First-principles data

formula, space group, system, theory, remark, result
cubic diamond (carbon), -, "tin–hydrogen defect pair (Sn(C)–H(i)), net spin 1 μB at charge 0 and 0 μB at charge -1", HISS, the pair isn't bound at some charges; such values missed their lab check, "vertical emission energy for recombination of a conduction band electron with the defect in charge state 0 1.37 eV; vertical optical transition energy for electron ionization at q = -1 2.06 eV; vertical transition energy for radiative hole capture, initial charge state -1 3.96 eV; vertical photoionisation energy for hole release from charge state 0 4.65 eV"
rutile TiO2, P42/mnm, "Tc on Ti's site, net spin 3 μB at charge 0 and 2 μB at charge -1", r2SCAN, one charge would lose its carrier to a band; depends on the cell's size; the host also self-traps holes; such energies were too low in their lab check, "vertical transition energy for radiative hole capture, initial charge state -1 1.49 eV"
monoclinic HfO2, P21/c, "Sn on Hf's site next to Ta on Hf's site, net spin 1 μB at charge 0 and 0 μB at charge -1", HSE06, one charge is never the lowest (negative U); the host also self-traps holes; such energies were too low in their lab check, "vertical transition energy for radiative hole capture, initial charge state -1 2.92 eV; vertical photoionisation energy for hole release from charge state 0 5.09 eV"
tetragonal hafnium orthosilicate, I4_1/amd, "iron substituting for hafnium, net spin 6 μB at charge 0 and 5 μB at charge -1", HISS, the spin is unsure; such values missed their lab check, vertical emission energy for recombination of a conduction band electron with the defect in charge state 0 5.43 eV; vertical photoionisation energy for hole release from charge state 0 2.78 eV
HfZrO4, Pc, "vacancy of O next to a vacancy of Zr, on the O site with 1 Hf + 2 Zr neighbours at a mean 2.11 Å, net spin 0 μB at charge 0 and 1 μB at charge -1", DD-r²SCAN, one charge is never the lowest (negative U); such values missed their lab check, vertical emission energy for recombination of a conduction band electron with the defect in charge state 0 0.50 eV
hexagonal lanthanum(III) oxide, P-3m1, "fluorine substituting for oxygen, on the O site with 6 La neighbours at a mean 2.73 Å, net spin 1 μB at charge 0 and 0 μB at charge -1, in a metastable form at charge -1", HSE06, the host also self-traps holes; such energies were too low in their lab check, "vertical transition energy for radiative hole capture, initial charge state -1 4.31 eV"
corundum (aluminium oxide), -, "interstitial tantalum, net spin 0 μB at charge +3 and 1 μB at charge +2, in a metastable form at charge +2", HSE06, one charge is never the lowest (negative U); it has rearranged away from the named sites; such energies were too low in their lab check, "vertical emission energy for recombination of a conduction band electron with the defect in charge state +3 1.57 eV; vertical optical transition energy for electron ionization at q = +2 3.87 eV; vertical transition energy for radiative hole capture, initial charge state +2 4.25 eV; vertical photoionisation energy for hole release from charge state +3 6.55 eV"
cubic boron nitride, -, "copper substituting for boron, net spin 1 μB at charge -1 and 0 μB at charge -2", HSE06, such energies were too low in their lab check, "vertical emission energy for recombination of a conduction band electron with the defect in charge state -1 1.59 eV; vertical optical transition energy for electron ionization at q = -2 2.47 eV; vertical transition energy for radiative hole capture, initial charge state -2 3.32 eV; vertical photoionisation energy for hole release from charge state -1 4.20 eV"
sphalerite zinc(II) selenide, -, "copper substituting for zinc, net spin 1 μB at charge 0 and 0 μB at charge -1", HSE06, such energies were too low in their lab check, "vertical emission energy for recombination of a conduction band electron with the defect in charge state 0 1.57 eV; vertical optical transition energy for electron ionization at q = -1 1.97 eV; vertical transition energy for radiative hole capture, initial charge state -1 0.45 eV; vertical photoionisation energy for hole release from charge state 0 0.85 eV"
cubic gallium(III) phosphide, -, "phosphorus-site vacancy, net spin 1 μB at charge +2 and 0 μB at charge +1", HISS, one charge is never the lowest (negative U); such values missed their lab check, vertical emission energy for recombination of a conduction band electron with the defect in charge state +2 1.59 eV; vertical photoionisation energy for hole release from charge state +2 0.95 eV
wurtzite gallium(III) nitride, P6_3mc, "boron–calcium defect pair (B(Ga)–Ca(Ga)), net spin 1 μB at charge 0 and 0 μB at charge -1", HSE06, such energies were too low in their lab check, "vertical emission energy for recombination of a conduction band electron with the defect in charge state 0 1.40 eV; vertical optical transition energy for electron ionization at q = -1 2.86 eV; vertical transition energy for radiative hole capture, initial charge state -1 0.35 eV; vertical photoionisation energy for hole release from charge state 0 1.82 eV"
4H-SiC, P63mc, "vacancy of Si next to interstitial F, on the hexagonal site of Si, net spin 1 μB at charge 0 and 2 μB at charge -1", r2SCAN, the spin is unsure; may be a broken-symmetry spin state; such energies were too low in their lab check, "vertical emission energy for recombination of a conduction band electron with the defect in charge state 0 0.93 eV; vertical optical transition energy for electron ionization at q = -1 1.40 eV; vertical transition energy for radiative hole capture, initial charge state -1 1.21 eV; vertical photoionisation energy for hole release from charge state 0 1.68 eV"
rutile germanium oxide, -, "yttrium substituting for germanium, net spin 2 μB at charge +1 and 1 μB at charge 0", HSE06, such energies were too low in their lab check, vertical emission energy for recombination of a conduction band electron with the defect in charge state +1 2.39 eV; vertical photoionisation energy for hole release from charge state +1 1.38 eV
monoclinic indium gallium zinc oxide, P2/m, "aluminum–fluorine defect pair (Al(Ga)–F(i)), with its cations ordered, net spin 3 μB at charge +2 and 2 μB at charge +1", HSE06, the same atoms are lower as another defect; such energies were too low in their lab check, vertical emission energy for recombination of a conduction band electron with the defect in charge state +2 1.72 eV; vertical photoionisation energy for hole release from charge state +2 1.30 eV
wurtzite aluminium nitride, -, "antimony substituting for nitrogen, net spin 3 μB at charge +3 and 2 μB at charge +2", HISS, the spin is unsure; such values missed their lab check, "vertical emission energy for recombination of a conduction band electron with the defect in charge state +3 4.65 eV; vertical optical transition energy for electron ionization at q = +2 6.12 eV; vertical transition energy for radiative hole capture, initial charge state +2 0.50 eV; vertical photoionisation energy for hole release from charge state +3 1.97 eV"
zinc-blende GaAs, F-43m, "interstitial Fe, net spin 4 μB at charge +2 and 3 μB at charge +1, in a metastable form at charge +1", HISS, such values missed their lab check, "vertical emission energy for recombination of a conduction band electron with the defect in charge state +2 1.14 eV; vertical optical transition energy for electron ionization at q = +1 1.45 eV; vertical transition energy for radiative hole capture, initial charge state +1 0.27 eV; vertical photoionisation energy for hole release from charge state +2 0.58 eV"
cubic zinc telluride, -, "cobalt substituting for zinc, net spin 3 μB at charge 0 and 2 μB at charge -1", DD-r²SCAN, such values missed their lab check, "vertical emission energy for recombination of a conduction band electron with the defect in charge state 0 0.70 eV; vertical optical transition energy for electron ionization at q = -1 1.02 eV; vertical transition energy for radiative hole capture, initial charge state -1 1.47 eV; vertical photoionisation energy for hole release from charge state 0 1.79 eV"
baddeleyite (zirconium oxide), -, "manganese substituting for zirconium, net spin 1 μB at charge +2 and 2 μB at charge +1", r2SCAN, the spin is unsure; may be a broken-symmetry spin state; one charge would lose its carrier to a band; such energies were too low in their lab check, vertical emission energy for recombination of a conduction band electron with the defect in charge state +2 3.66 eV
β-trisilicon tetranitride, -, "carbon–hafnium defect pair (C(Si)–Hf(Si)), net spin 0 μB at charge -2 and 1 μB at charge -3", HISS, it has rearranged away from the named sites; such values missed their lab check, "vertical emission energy for recombination of a conduction band electron with the defect in charge state -2 0.49 eV; vertical optical transition energy for electron ionization at q = -3 2.41 eV; vertical transition energy for radiative hole capture, initial charge state -3 4.21 eV; vertical photoionisation energy for hole release from charge state -2 6.14 eV"
zinc-blende cadmium(II) telluride, -, "lead substituting for cadmium, net spin 0 μB at charge +2 and 1 μB at charge +1", HISS, such values missed their lab check, vertical emission energy for recombination of a conduction band electron with the defect in charge state +2 1.31 eV; vertical photoionisation energy for hole release from charge state +2 0.54 eV
zircon-type ZrSiO4, -, "silicon-site vacancy, net spin 1 μB at charge -3 and 0 μB at charge -4", r2SCAN, one charge is never the lowest (negative U); such energies were too low in their lab check, "vertical emission energy for recombination of a conduction band electron with the defect in charge state -3 1.75 eV; vertical optical transition energy for electron ionization at q = -4 4.24 eV; vertical transition energy for radiative hole capture, initial charge state -4 1.00 eV; vertical photoionisation energy for hole release from charge state -3 3.48 eV"
α-quartz SiO2, P3221, "C on O's site next to a vacancy of O, net spin 1 μB at charge -1 and 0 μB at charge -2", HISS, such values missed their lab check, "vertical emission energy for recombination of a conduction band electron with the defect in charge state -1 0.23 eV; vertical optical transition energy for electron ionization at q = -2 3.45 eV; vertical transition energy for radiative hole capture, initial charge state -2 5.52 eV; vertical photoionisation energy for hole release from charge state -1 8.75 eV"
c-boron monoarsenide, -, "titanium substituting for boron, net spin 0 μB at charge +1 and 1 μB at charge 0, in a metastable form at charge 0", r2SCAN, it has rearranged away from the named sites; such energies were too low in their lab check, "vertical emission energy for recombination of a conduction band electron with the defect in charge state +1 0.61 eV; vertical optical transition energy for electron ionization at q = 0 0.96 eV; vertical transition energy for radiative hole capture, initial charge state 0 0.41 eV; vertical photoionisation energy for hole release from charge state +1 0.76 eV"
cubic zinc(II) sulfide, -, "germanium substituting for zinc, net spin 0 μB at charge +2 and 1 μB at charge +1", HISS, such values missed their lab check, "vertical emission energy for recombination of a conduction band electron with the defect in charge state +2 0.94 eV; vertical optical transition energy for electron ionization at q = +1 2.77 eV; vertical transition energy for radiative hole capture, initial charge state +1 1.15 eV; vertical photoionisation energy for hole release from charge state +2 2.98 eV"